First-principles data

r2SCAN ΔSCF on r2SCAN+rVV10 geometries run on bare monoclinic HfO2(-111), F atom (bonded to Hf of the surface) of reacted hexafluorobutadiene (split into C4F5 (on Hf and O) and F (on Hf)), coverage 0.76 per nm² (remark: not checked against measurements; other products may be lower) finished: ΔEb(F 1s) relative to the C-bound F site in an isolated C4F6 molecule (1.35 Å from its non-H neighbor) = -4.96 eV, initial-state part of the F 1s shift (relative to F bonded to C in gaseous C4F6, 1.35 Å from its heavy neighbour) = -3.09 eV, final-state (screening) part of the F 1s shift (relative to F bonded to C in gaseous C4F6, 1.35 Å from its heavy neighbour) = -1.87 eV
HSE06 ΔSCF on r2SCAN+rVV10 geometries run on a-InGaZnO4 functionalized with OH at 6.9 groups/nm², surface O atom (bonded to H and Ga, and to In of the adsorbate; 0.4 Å below the adsorbate-free surface's top heavy atom) beside intact adsorbed InCp, θ = 0.86 nm⁻² (remark: its lab check passed, but had no case like this; one small patch, and a learned potential made the glass; the surface is metastable, as it has a lower form; partly dissociated, with a bond stretched by over 18%) finished: O 1s XPS peak position on a binding-energy scale zeroed at the adsorbate-free surface's vacuum level and calibrated with one measured line = 536.84 eV, O 1s chemical shift referenced to the substrate's own O 1s line = 2.31 eV
transition-state theory on rev-vdW-DF2//r2SCAN+rVV10 (no better than guessing on published processes) run on clean (110) surface of tungsten in comparison with amorphous SiO2 bearing 4.1 OH per square nanometer, initial uptake of tris(dimethylamino)silane after the inhibitor aniline (100 Pa; a layer with a one-molecule gap in each cell wherever it stays), P_prec = 10 Pa (remark: this method missed its lab check on sticking probabilities; first steps on ideal surfaces, not a film's selectivity; one patch of a glass that a learned potential made; the slab has a lower form; this approach missed its lab check on selectivity; uptake on W(110) is rough) finished: orders of magnitude by which uptake on W(110) is faster than on SiO2 at 150 °C = 2.9, orders of magnitude by which uptake on W(110) is faster than on SiO2 at 250 °C = 3.8, orders of magnitude by which uptake on W(110) is faster than on SiO2 at 350 °C = 4.4
rev-vdW-DF2//r2SCAN+rVV10 run on otherwise clean InP(001)-2×4 with mixed dimers, reaction Cl* + H* → HCl(g) (recombinative desorption) at the two atoms of one dimer (In-Cl and P-H), 2.77 nm² cell (remark: r2SCAN+rVV10 missed its lab check on barriers; no saddle was found) finished: activation energy = 1.39 eV
PBEsol on HSE06 geometries run on anatase TiO2 (I41/amd, tetragonal), Al atom occupying a Ti lattice site (AlTi), charge +1, spin 1, about Cs symmetry, nucleus: O with 3 Ti at 1.91 to 2.02 Å, 2.71 Å from the atom with the most spin, mean of 2 alike (remark: a lower, rearranged state exists) finished: isotropic ¹⁷O HFCC = -4.17 MHz, ¹⁷O anisotropic HFCC A_aniso (A∥ = A_iso + 2A_aniso) = -6.02 MHz, ¹⁷O quadrupole coupling constant = 1.15 MHz, net unpaired spin inside the atomic Voronoi polyhedron = 0.086 electrons
PBEsol on HSE06 geometries run on SiO2/Si0.75Ge0.25(110) strained to Si, Si vacancy (charge -2; 4.5 Å into the Si0.75Ge0.25 from the interface; nearest its centre are Ge at 1.7 Å, Si at 2.1 Å and Si at 2.1 Å) in a stack (remark: atoms' shifts narrowly missed their lab check; one small model of the interface) finished: defect-induced initial-state Si 2p binding-energy shift for one atom 3.9 Å from the defect center (3rd highest value among 3 site types at that distance) = -0.72 eV, initial-state Si 2p binding-energy shift caused by the defect (mean over 2 atoms 3.9 Å from the defect's centre, the 2nd highest in value of 3 sorts there) = -0.63 eV, defect-induced initial-state Si 2p binding-energy shift for one atom 3.9 Å from the defect center (highest value among 3 site types at that distance) = -0.51 eV, initial-state Si 2p binding energy shift due to the defect, for a single atom 4.2 Å from the defect centre = -0.58 eV
r²SCAN run on Ni adatom on the Ni/Si-terminated (010) surface of MnP-type NiSi, ideal bulk-truncated surface (remark: not checked against measurements; its lowest form is Si vacancy plus Si on Ni's site plus 2 × Ni adatom; this ideal face wouldn't be stable in equilibrium) finished: E_f^eff at 300 °C (relative to stoichiometric bulk) = 0.13 eV
harmonic transition-state theory on rev-vdW-DF2 run on the reaction acac* + HI* → Hacac* + I* on Ni(111), Hacac: acetylacetone (enol), acac: acetylacetonate (remark: this method missed its lab check on barriers) finished: log10 of the forward rate coefficient in s⁻¹ per surface site at 200 °C, for unit coverages of the reactants = 11.9, log10 of the forward rate coefficient in s⁻¹ per surface site at 300 °C, for unit coverages of the reactants = 12.0, log10 of the forward rate coefficient in s⁻¹ per surface site at 400 °C, for unit coverages of the reactants = 12.1, log₁₀(k_−1/s⁻¹), reverse step, per site with θ = 1 for each reacting adsorbate, T = 300 °C = 0.1
r2SCAN-D4//ωB97X-D3(BJ) run on gaseous Fe(NO), name: nitrosyliron (remark: not checked against measurements; a ground state's spin is unsure) finished: vertical IE = 7.34 eV, first adiabatic ionization energy = 7.17 eV, vertical electron affinity = 1.26 eV, adiabatic electron affinity = 1.29 eV
PBEsol on HSE06 geometries run on zincblende SiGe, complex of a Ge vacancy defect and a Si vacancy defect (VGe–VSi), an ordered alloy, charge -2, spin 1, about Cs symmetry, nucleus: Si with 4 Ge at 2.40 to 2.44 Å, 4.33 Å from the atom with the most spin, mean of 4 alike (remark: not a gapped ground state in this method; the isotropic part lacks core polarization) finished: ²⁹Si isotropic hyperfine coupling constant = -11.8 MHz, A_dip(²⁹Si) (A∥ = A_iso + 2A_dip) = -2.63 MHz
transition-state theory on rev-vdW-DF2//r2SCAN+rVV10 (no better than guessing on published processes) run on W(110) (bare) against a-Si3N4 terminated by NH2 at 4.3 per nm² and NH at 4.3 per nm², initial uptake of HfCl4 after the inhibitor 2,2,6,6-tetramethyl-3,5-heptanedione (enol) (100 Pa; a full layer wherever it stays), P_prec = 10 Pa (remark: this method missed its lab check on sticking probabilities; first steps on ideal surfaces, not a film's selectivity; one patch of a glass that a learned potential made; the limits are for a further step that takes 1 s or no time; the slab has a lower form; this approach missed its lab check on selectivity; uptake on Si3N4 may be too high; uptake on W(110) is rough) finished: lower bound on the orders of magnitude by which uptake is faster on W(110) than on Si3N4 at 350 °C = -9.6, orders of magnitude by which uptake on W(110) is faster than on Si3N4 at 350 °C, upper limit = -8.4
PBEsol + transition-state theory with r2SCAN vibrations run on adsorbed Si atom on Ca-terminated CaSi(010) (CrB type), most stable termination, unreconstructed (remark: the same calculation in r2SCAN missed its lab check on pure metals' adatoms) finished: base-10 logarithm of the defect diffusion coefficient (cm²/s) across [001] at 300 °C = -14.3, log10 of the surface mass-transport diffusivity δD (cm³/s) at 100 °C across [001], stoichiometric crystal = -35.3, log10 of the surface mass-transport diffusivity δD (cm³/s) at 300 °C across [001], stoichiometric crystal = -26.1, log10 of the surface mass-transport diffusivity δD (cm³/s) at 400 °C across [001], stoichiometric crystal = -23.6
PBE0-D3(BJ) run on gaseous SiF4(AsH3) finished: interatomic distance between the central silicon atom and the fluorine atom of the ligand = 1.562 Å, interatomic distance between the central silicon atom and the arsenic atom of the ligand = 3.820 Å, IAO charge on the central Si = 2.15 e, q(Si) of the central atom from Bader analysis = 3.35 e
ωB97M-V//ωB97X-D3(BJ) run on SiCl⁺ + I + 2e⁻ channel in electron ionization of gaseous SiClI (remark: not checked against measurements) finished: thermochemical threshold at 0 K = 10.04 eV
CCSD(T)//ωB97X-D3(BJ) run on unimolecular gas-phase decomposition of InF2(OH) to InF2 + OH (remark: not checked against measurements) finished: bond dissociation energy at 0 K = 3.50 eV
RPBE run on rock-salt TiC (Fm-3m), H migration by the interstitial mechanism, path: the lowest for long-range travel (remark: not checked against measurements) finished: lowest principal value of the migration dipole tensor, P_saddle − ⟨P_ground⟩ with the ground state averaged over its orientations (positive when it dilates the lattice) = -2.6 eV, second-largest eigenvalue of the migration dipole tensor P_sad − ⟨Pgs⟩, ground state averaged over its orientations, positive sign for dilation = -1.4 eV, ΔP_max, largest principal elastic dipole of the transition state after subtracting the orientation-averaged ground-state dipole (positive for dilatation of the crystal) = -1.4 eV
PBEsol on rescaled r2SCAN geometries run on Cu (Fm-3m, cubic), B_i–S_Cu defect pair, 108-site supercell, pair separation 4.05 Å, 1 common host neighbor, B coordinated by 6 Cu (remark: not checked against measurements; the lone B has another site of nearly the same energy) finished: pair binding energy (positive when binding is favorable) = 0.014 eV
rev-vdW-DF2 run on Cl loss from Ta(NH)Cl5* to give Ta(NH)Cl4* and Cl* on the N-terminated (10-11) facet of epsilon-TaN (remark: this method missed its lab check) finished: activation energy from the adsorbed reactant = 0.03 eV
GGA-PBEsol run on Y,Ta-codoped polar orthorhombic ZrO2 (Pca2₁) with 3.12% Y and 3.12% Ta on the cation sites, zero stress, single Zr30YTaO64 SQS, homogeneous polarization switching via Pbcm, O ions crossing the cation planes (remark: not checked against measurements) finished: ΔEsw (switching barrier) = 135.1 meV per formula unit, energy difference between the reversed and initial states at fixed dopant positions = 0.0 meV per formula unit, half of the polarisation reversal 2P_s along the c-axis = 66.5 μC cm⁻²
r2SCAN ΔSCF on r2SCAN+rVV10 geometries run on RuAl(110) (clean surface), surface Ru atom (bonded to 6 Al and 4 Ru, and to O of the adsorbate; level with the adsorbate-free surface's top heavy atom) beside intact adsorbed Ti(OMe)4, θ = 1.00 nm⁻² (remark: its lab check passed, but had no case like this; its calibration, in a metal, may not carry over) finished: Ru 3d5/2 core-level binding energy relative to EF (calibrated against one experimental peak) = 278.84 eV
RPBE on rescaled rev-vdW-DF2 geometries run on Ru(10-10) with one top-layer Ru atom replaced by Mg (remark: the same calculation in rev-vdW-DF2 missed its lab check on pure metals) finished: E_sub (Mg replacing Ru, solid Mg and Ru as references) = -0.96 eV, solute segregation energy (zero at the corresponding site 4.6 Å deep, negative where this site is more stable) = -1.57 eV
PBE0-D3(BJ)//ωB97X-D3(BJ) run on gas-phase ion-pair formation e⁻ + ZnF(acac) → ZnF⁻ + acac⁺ (rearranged) + e⁻, acac: acetylacetonato (remark: not checked against measurements) finished: thermochemical threshold at 0 K = 10.47 eV
detailed balance with unit sticking on rev-vdW-DF2 run on SiClF3 surface species on a CoSi2(111) slab with silicon termination (remark: this method missed its lab check on binding energies) finished: desorption rate constant at 200 °C, log10(k/s⁻¹) = 13.5, desorption rate constant at 300 °C, log10(k/s⁻¹) = 13.8, desorption rate constant at 400 °C, log10(k/s⁻¹) = 13.9
DFT-LDA run on layered hexagonal phase of GaN with a scandium cation fraction of 8.33%, constrained to stay flat, epitaxial constraint: wurtzite-phase (0001), biaxial strain +3%, single quasirandom configuration, Ga44Sc4N48 (remark: not checked against measurements) finished: a-axis lattice constant = 3.275 Å, c-axis lattice parameter = 4.702 Å
HSE06-D3(BJ) on r2SCAN+rVV10 geometries run on a parallel bilayer of MoS2 sliding from AbA BcB to AbA CaC stacking, at +1% biaxial strain, sites lettered from the bottom, anions in capitals (remark: not checked against measurements) finished: change in the potential step ΔV = V(vacuum above) − V(vacuum below) = 105.1 mV, out-of-plane 2D switchable polarisation (magnitude of ΔPz/2) = 0.465 pC/m
r²SCAN run on TiSi in the amorphous state, nonmagnetic calculation (remark: not checked against measurements; a learned potential made the glass; rough, from one cell) finished: bulk modulus = 140 GPa
r²SCAN run on non-polar orthorhombic (Pbcn) HfO2 with Si on 6.25% of the cation sites, with the dopants filling adjacent cation planes in turn, normal to the polar phase's c axis, variable-cell relaxation to zero stress, Hf30Si2O64 supercell (remark: not checked against measurements) finished: shortest axis of the pseudocubic unit cell = 4.876 Å, bpc (apc ≤ bpc ≤ cpc) = 5.156 Å, length of the longest pseudocubic cell edge = 5.694 Å
r²SCAN run on O vacancy in the interfacial region of orthorhombic Hf0.5Zr0.5O2(100) on amorphous SiO2, d = 0.4 Å from interface 2 into the orthorhombic Hf0.5Zr0.5O2 layer, nearest neighbours 1 Hf, 1 Zr (remark: one site in one model; the same calculation in HSE06 missed its lab check) finished: effective electron correlation energy, U_eff, of the defect in charge state +1 = -0.08 eV
rev-vdW-DF2 run on Cu_6 on unpassivated Si(100) p(2×2) (buckled-dimer reconstruction), no chemical reaction with the support (remark: the same calculation in r2SCAN+rVV10 missed its lab check; an atom lies within the surface) finished: energy of the heaped or upright form less the flat-lying form = 0.51 eV
r2SCAN ΔSCF on r2SCAN+rVV10 geometries run on a-SiO2 functionalized with OH at 4.1 groups/nm², N atom (in C4H12N2Sn; bonded to 2 C and Sn) of the adsorbed product of the step O-H* + O-Sn(NMe2)3* → (O)2Sn(NMe2)2* + HNMe2 (earlier: Sn(NMe2)4 binds at O-H and loses NMe2 as HNMe2), θ = 0.69 nm⁻² (remark: its lab check passed, but had no case like this; one small patch, and a learned potential made the glass; the surface is metastable, as it has a lower form; the product may have lower forms) finished: N 1s XPS peak position on a binding-energy scale zeroed at the adsorbate-free surface's vacuum level and calibrated with one measured line = 404.31 eV
r2SCAN ΔSCF run on α-Al2O3 (R-3c), Ga on Al's site next to interstitial O, charge 0, atom: Al with 7 O at 1.84 to 2.28 Å, 1.8 Å from the defect (remark: such values missed their lab check, which had only other elements) finished: change in aluminum 2p binding energy from its perfect-crystal value = 0.17 eV, Al 2p initial-state CLS vs. defect-free bulk = 0.18 eV, core-hole screening component of the aluminum 2p XPS chemical shift vs. the defect-free crystal = -0.01 eV
PBEsol ΔSCF on r2SCAN geometries run on amorphous HfO2 between TiN(001) electrodes with 5.2 more O per nm², O atom (bonded to 1 Ti at 1.87 Å and 2 Hf at 2.18 to 2.20 Å; 2.8 Å from the defect's centre; 2.1 Å into the amorphous HfO2 from the electrode's outer plane) at Cl on N's site (in the electrode's outer plane) in a stack (remark: atoms' shifts narrowly missed their lab check; one small model of the interface; the stack has a lower, rebuilt form; includes a wider rearrangement of the stack; atoms move off their sites; the shift's zero is unsure by a few tenths of an eV) finished: shift in the oxygen 1s core-electron binding energy from its mean between 3 and 5.5 Å from the metal in defect-free amorphous HfO2 = 0.13 eV, initial-state component of the O 1s CLS vs. the mean line in defect-free a-HfO2 at 3–5.5 Å from the metal = 0.67 eV, final-state relaxation contribution to the O 1s BE shift relative to the average for atoms 3 to 5.5 Å from the metal in pristine amorphous HfO2 = -0.54 eV